Formula; Symmetry; Case; Functional; Result
Sr3GeN3; R-3, No. 148; -; r2SCAN; "distance to the convex hull 0.0 meV per atom; cohesion energy 4.18 eV atom⁻¹; calculated density 4.73 g/cm³"
PtCuF6; Cc, No. 9; at 600 kelvin; r2SCAN; "lattice thermal conductivity along the a axis within a single 100 nm grain 1.5 W/m-K; grain-interior phonon thermal conductivity parallel to b at 100 nm grain size 1.5 W/m-K; phonon thermal conductivity in the c direction inside one 100 nm grain 1.6 W/m-K"